[r²SCAN+rVV10] MgSb4Te7 (No. 164): average electron effective mass = 0.50 m_e
[r2SCAN] Mo4GaAlC2 (No. 187): mean atoms-in-molecules (AIM) charge on Mo = 0.62 e, mean atoms-in-molecules (AIM) charge on Ga = -0.22 e, mean atoms-in-molecules (AIM) charge on Al = 0.65 e, mean atoms-in-molecules (AIM) charge on C = -1.45 e
[r2SCAN] Y6AgAl3 (P21/m): orbital-resolved DOS at EF for Y 4d (eV⁻¹ per Y atom) = 1.01, orbital-resolved DOS at EF for Ag 4d (eV⁻¹ per Ag atom) = 0.099, orbital-resolved DOS at EF for Al 3p (eV⁻¹ per Al atom) = 0.38
[r²SCAN+rVV10] C19H17BrO2 (No. 4): nearest-neighbour bond length d(C–H) = 1.08 Å, nearest-neighbour bond length d(C–O) = 1.21 Å, distance between nearest carbon atoms = 1.35 Å, nearest-neighbour bond length d(C–Br) = 1.90 Å
[r²SCAN+U] 6H-Ba3Cr2MoO9: highest spin moment in any atom-centred sphere = 2.30 Bohr magnetons, energy of the most stable non-altermagnetic spin configuration with respect to the most stable altermagnetic one = -20 meV per magnetic atom
[r2SCAN] CaZnOSe (No. 186): theoretical min. direct gap = 2.73 eV
[r2SCAN] Zr4FeAg (No. 124): G = 22.3 GPa, Young's modulus = 62.2 GPa, Poisson coefficient = 0.40, mass per unit volume = 7.24 g/cm^3, B = 99.7 GPa, A^U = 1.7
[r2SCAN] Co2NbSn (Fm-3m): real permittivity ε′ at 633 nm = 40, imaginary dielectric function ε2(633 nm) = 19